First-principles data

r2SCAN+rVV10 gives Rb2TiI2Cl4 in I4/mmm, No. 139 a closest Ti–Cl contact distance of 2.33 Å, a closest Ti–I contact distance of 2.78 Å and a closest Rb–Cl contact distance of 3.69 Å.
r2SCAN+rVV10 gives Tl3HoEr2Te6 in C2/m, No. 12 a closest Er–Te contact distance of 3.06 Å, a closest Ho–Te contact distance of 3.06 Å and a closest Tl–Te contact distance of 3.42 Å.
r2SCAN predicts that VCuZn2 in P4/mmm has a closest Cu–Zn contact distance of 2.55 Å and a nearest-neighbour V–V distance of 2.70 Å.
r2SCAN+rVV10 predicts that C15H11ClO2 in P-1, No. 2 has a closest C–H contact distance of 1.08 Å, a closest C–O contact distance of 1.23 Å, a nearest-neighbour C–C distance of 1.38 Å and a closest C–Cl contact distance of 1.74 Å.
r2SCAN+rVV10 gives (NH4)2SnP4O13 in P-1 a closest N–H contact distance of 1.02 Å, a closest P–O contact distance of 1.46 Å and a closest Sn–O contact distance of 2.02 Å.
r2SCAN gives Zr6RuZn5 in Cmmm a closest Zr–Ru contact distance of 2.83 Å and a closest Zr–Zn contact distance of 2.85 Å.
r2SCAN predicts that Remeika phase La3Ru4Sn13 has a closest Ru–Sn contact distance of 2.67 Å, a nearest-neighbour Sn–Sn distance of 3.04 Å and a closest La–Sn contact distance of 3.43 Å.
r2SCAN+rVV10 gives C15H7NO3 in P21 a closest H–N contact distance of 1.03 Å, a closest C–H contact distance of 1.08 Å, a closest C–O contact distance of 1.21 Å and a nearest-neighbour C–C distance of 1.36 Å.
r2SCAN+U gives MnCr3O8 in Cmc21, No. 36 a closest Cr–O contact distance of 1.81 Å and a closest Mn–O contact distance of 1.86 Å.
r2SCAN+U+rVV10 gives TlCdFe2Cl8 in P1, No. 1 a closest Fe–Cl contact distance of 2.17 Å, a closest Cd–Cl contact distance of 2.54 Å and a closest Tl–Cl contact distance of 3.06 Å.
r2SCAN predicts that CaMg2Pd4Sn in R-3m, No. 166 has a closest Pd–Sn contact distance of 2.68 Å, a closest Mg–Pd contact distance of 2.72 Å and a closest Ca–Pd contact distance of 2.90 Å.
r2SCAN predicts that Ca4ZnIn in C2/c, No. 15 has a nearest-neighbour Zn–Zn distance of 2.97 Å, a closest Ca–Zn contact distance of 3.10 Å and a closest Ca–In contact distance of 3.31 Å.
r2SCAN predicts that K2Hg(SO4)2 in R-3m, No. 166 has a closest S–O contact distance of 1.45 Å, a closest Hg–O contact distance of 2.47 Å and a closest K–O contact distance of 2.53 Å.
r2SCAN gives Sr3Zn2Al4 in C2/m, No. 12 a closest Zn–Al contact distance of 2.63 Å and a closest Sr–Al contact distance of 3.27 Å.
r2SCAN gives Na3NbS4 in Fdd2, No. 43 a closest Nb–S contact distance of 2.27 Å and a closest Na–S contact distance of 2.81 Å.
r2SCAN gives TaMnFeSi in F-43m a closest Mn–Si contact distance of 2.51 Å, a closest Ta–Fe contact distance of 2.51 Å and a closest Ta–Mn contact distance of 2.51 Å.
r2SCAN predicts that Ba2HoTaO6 (barium holmium tantalate) in Fm-3m, No. 225 has a closest Ta–O contact distance of 1.99 Å, a closest Ho–O contact distance of 2.22 Å and a closest Ba–O contact distance of 2.99 Å.
r2SCAN predicts that Hf6CoBi2 in P-62m, No. 189 has a closest Hf–Co contact distance of 2.57 Å and a closest Hf–Bi contact distance of 3.02 Å.
r2SCAN gives Tl2Cu3(SeO3)6 in P-1, No. 2 a closest Se–O contact distance of 1.70 Å, a closest Cu–O contact distance of 1.91 Å and a closest Tl–O contact distance of 2.22 Å.
r2SCAN gives CaCe3P4 in Cmmm, No. 65 a closest Ce–P contact distance of 2.89 Å and a closest Ca–P contact distance of 2.97 Å.
r2SCAN predicts that Hf3Rh4Al8 in Fm-3m, No. 225 has a closest Rh–Al contact distance of 2.51 Å and a closest Hf–Rh contact distance of 2.56 Å.
r2SCAN predicts that Y2PtAl6Ge4 in R-3m has a closest Al–Ge contact distance of 2.51 Å, a closest Pt–Al contact distance of 2.51 Å and a closest Y–Ge contact distance of 2.95 Å.
r2SCAN+rVV10 predicts that Rb2Y2Se3S in P3m1, No. 156 has a closest Y–S contact distance of 2.79 Å, a closest Y–Se contact distance of 2.87 Å, a closest Rb–S contact distance of 3.33 Å and a closest Rb–Se contact distance of 3.39 Å.
r2SCAN predicts that Ti3ZnGa2 in P4/mmm, No. 123 has a closest Ti–Ga contact distance of 2.79 Å and a closest Ti–Zn contact distance of 2.79 Å.
r2SCAN+rVV10 predicts that RbMg2Cl5 in Cmcm, No. 63 has a closest Mg–Cl contact distance of 2.43 Å and a closest Rb–Cl contact distance of 3.16 Å.
r2SCAN+U gives LaNiO3 in P4/mbm, No. 127 a closest Ni–O contact distance of 1.93 Å and a closest La–O contact distance of 2.54 Å.
r2SCAN gives Ti4V3Co5 in Amm2, No. 38 a closest V–Co contact distance of 2.28 Å, a nearest-neighbour Ti–Ti distance of 2.67 Å and a closest Ti–Co contact distance of 2.68 Å.
r2SCAN gives Y16Ru5In14 in P2/m, No. 10 a closest Ru–In contact distance of 2.81 Å, a closest Y–Ru contact distance of 2.81 Å and a nearest-neighbour In–In distance of 2.93 Å.
r2SCAN predicts that V4W2Zn3C3 in C2/c, No. 15 has a closest V–C contact distance of 2.00 Å, a closest W–C contact distance of 2.07 Å and a closest V–Zn contact distance of 2.71 Å.
r2SCAN+rVV10 gives Ba2Sr3LaTe6 in C2/m, No. 12 a closest La–Te contact distance of 3.30 Å, a closest Sr–Te contact distance of 3.30 Å and a closest Ba–Te contact distance of 3.43 Å.
r2SCAN predicts that ScZrZn4 in Immm has a nearest-neighbour Zn–Zn distance of 2.48 Å, a closest Sc–Zn contact distance of 2.92 Å and a closest Zr–Zn contact distance of 2.92 Å.
r2SCAN+rVV10 predicts that KNaTlCl3 in P21/m, No. 11 has a closest Na–Cl contact distance of 2.63 Å, a closest Tl–Cl contact distance of 2.85 Å and a closest K–Cl contact distance of 3.11 Å.